Simulation summary

monoclinic BaCa8Sr4 (space group C2/m, #12) by DFT (r2SCAN) → elastic constant (C11) 24.1 GPa, elastic constant (C12) 12.7 GPa, elastic constant (C13) 7.0 GPa, elastic constant (C22) 17.9 GPa, elastic constant (C23) 12.4 GPa, elastic constant (C33) 23.7 GPa
triclinic Mg2MoO6W (space group P1, #1) by r2SCAN+U → distance to the next valence band of its spin 0.57 eV
orthorhombic IrLa2PdSi4 (space group Amm2, #38) by DFT (r2SCAN) → permittivity at 633 nm (ε1) 1.1, permittivity at 633 nm (ε2) 15
monoclinic Mo2O11P2 (space group P2_1/m, #11) by hybrid DFT (HSE06) → calculated band gap 3.1 eV
Ni14PtSn (space group Amm2) by DFT (r2SCAN) → mean Bader basin volume (Ni) 11.0 Å³, mean Bader basin volume (Pt) 16.8 Å³, mean Bader basin volume (Sn) 13.6 Å³
monoclinic CMnNa2O7Si (space group P2_1/m, #11) by r2SCAN+U → magnetic moment 0.0 μB/atom
tetragonal Br2Cl4Rb2Tc (space group I4/mmm, #139) by hybrid DFT (HSE06) → calculated band gap 3.1 eV
monoclinic As2Ni8Si (space group C2/m, #12) by DFT (r2SCAN) → mean Bader basin volume (Ni) 10.9 Å³, mean Bader basin volume (Si) 10.4 Å³, mean Bader basin volume (As) 14.1 Å³
monoclinic HfMgP4Sc2 (space group P2/m, #10) by DFT (r2SCAN) → plasma frequency 2.25 eV, rms Fermi velocity 5.66 ×10⁵ m/s, resistivity times mean free path 56.9 ×10⁻¹⁶ Ω m², lowest plasma frequency 2.19 eV, highest plasma frequency 2.32 eV, resistivity times mean free path along best axis 53.7 ×10⁻¹⁶ Ω m²
orthorhombic Ag9Au4La11 (space group Cmmm, #65) by DFT (r2SCAN) → plasma frequency 2.69 eV, rms Fermi velocity 3.09 ×10⁵ m/s, resistivity times mean free path 22.6 ×10⁻¹⁶ Ω m², lowest plasma frequency 2.28 eV, highest plasma frequency 3.33 eV, resistivity times mean free path along best axis 15.8 ×10⁻¹⁶ Ω m²
monoclinic HoLa2Rb3Te6 (space group C2/m, #12) by r2SCAN+rVV10 shifted to the HSE06 gap → refractive index at 589 nm (perpendicular to the ab plane) 2.53, refractive index at 589 nm (along b) 2.79, refractive index at 589 nm (along a) 2.79
monoclinic Dy3S6Sm (space group P2_1/m, #11) by DFT (r2SCAN) → distance to the next valence band 0.35 eV
Cu3Co9O16 (space group R3m) by r2SCAN+U → nearest neighbours (Cu–O) 1.88 Å, nearest neighbours (Co–O) 1.90 Å
monoclinic C14H10CdN12S2 (space group P2_1/c, #14) by r2SCAN+rVV10 → nearest neighbours (C–H) 1.08 Å, nearest neighbours (C–N) 1.17 Å, nearest neighbours (N–N) 1.30 Å, nearest neighbours (C–S) 1.63 Å, nearest neighbours (Cd–N) 2.31 Å
Ag3Zn4Al2 (space group C2/m) by DFT (r2SCAN) → mean Bader basin volume (Ag) 19.5 Å³, mean Bader basin volume (Zn) 14.4 Å³, mean Bader basin volume (Al) 11.9 Å³
hexagonal AlLa6Sb2 (space group P-62m, #189) by r2SCAN+rVV10 → volume 33 Å³/atom
orthorhombic Ti3Zn5 (space group Cmmm, #65) by DFT (r2SCAN) → states at the Fermi level 0.55 per eV per atom
orthorhombic CaCuSe3Y (space group Cmcm, #63) by DFT (r2SCAN) → distance to the next valence band 0.00 eV
FrTl5F6 (space group C2/m) by r2SCAN shifted to the HSE06 gap → refractive index at long wavelengths 1.92, electronic permittivity 3.69, refractive index at 589 nm 1.99, birefringence at long wavelengths 0.021, birefringence at 589 nm 0.024, Abbe number 20
orthorhombic IrRhVZn (space group Pmm2, #25) by DFT (r2SCAN) (remark: metallic, and in good metals electrons carry most of the heat) → bulk over shear modulus 2.62, longitudinal sound speed 5.29 km/s, transverse sound speed 2.66 km/s, mean sound speed 2.98 km/s, Debye temperature 373 K, minimum lattice thermal conductivity 1.0 W/(m K)
triclinic O10Ru3Sr2 (space group P-1, #2) by DFT (r2SCAN) → hole mass (at 3° from c) 1.4 m_e, hole mass (at 3° from a) 3.3 m_e
CaGeSi (space group R-3m) by DFT (r2SCAN) → interband ε2 (3 eV) 21, interband ε2 (5 eV) 11
monoclinic Cs3ScTe6U2 (space group C2/m, #12) by r2SCAN+rVV10 → field gradient Vzz (Sc) -0.35 ×10²¹ V/m², field gradient's asymmetry (Sc) 0.73, quadrupole coupling size (Sc) 1.86 MHz, highest NQR line (Sc) 0.376 MHz
triclinic C5H10N2S5 (space group P-1, #2) by r2SCAN+rVV10 → mean Bader basin volume (C) 9.1 Å³, mean Bader basin volume (H) 5.4 Å³, mean Bader basin volume (N) 13.2 Å³, mean Bader basin volume (S) 26.4 Å³
hexagonal Al3Ga2IrSc3 (space group P-62m, #189) by DFT (r2SCAN) → elastic constant (C11) 196 GPa, elastic constant (C12) 52.4 GPa, elastic constant (C13) 72.1 GPa, elastic constant (C33) 209 GPa, elastic constant (C44) 96.5 GPa
monoclinic Ga5Mg (space group C2/m, #12) by DFT (r2SCAN) → volume 18 Å³/atom
orthorhombic GaGe3La4 (space group Pmm2, #25) by DFT (r2SCAN) → elastic constant (C11) 116 GPa, elastic constant (C12) 43.9 GPa, elastic constant (C13) 27.3 GPa, elastic constant (C22) 112 GPa, elastic constant (C23) 42.4 GPa, elastic constant (C33) 121 GPa
monoclinic Ag2F4O2Ru (space group C2/m, #12) by r2SCAN+rVV10 → elastic constant (C11) 32.0 GPa, elastic constant (C12) 20.0 GPa, elastic constant (C13) 11.4 GPa, elastic constant (C22) 46.6 GPa, elastic constant (C23) 31.9 GPa, elastic constant (C33) 65.9 GPa
monoclinic GaK3Te3 (space group P2_1/c, #14) by r2SCAN+rVV10 → nearest neighbours (Ga–Te) 2.59 Å, nearest neighbours (K–Te) 3.43 Å
hexagonal CoIn3La3Sn2 (space group P-62m, #189) by DFT (r2SCAN) → mean Bader basin volume (La) 24.6 Å³, mean Bader basin volume (Co) 19.3 Å³, mean Bader basin volume (In) 26.4 Å³, mean Bader basin volume (Sn) 34.2 Å³
orthorhombic AuLaY (space group Amm2, #38) by DFT (r2SCAN) → elastic constant (C44) 11.0 GPa, elastic constant (C55) 24.4 GPa, elastic constant (C66) 25.0 GPa
tetragonal Ga12NiY2 (space group P4/nbm, #125) by DFT (r2SCAN) → nearest neighbours (Ga–Ga) 2.40 Å, nearest neighbours (Ni–Ga) 2.46 Å, nearest neighbours (Y–Ga) 3.10 Å